First-principles data

formula  space group  functional  ΔHf [eV atom⁻¹]
Y₂O₂(O₂)  P3̄m1  r²SCAN  -3.11
Sc₅Co₂Bi  P4/mmm  r²SCAN+rVV10  -0.40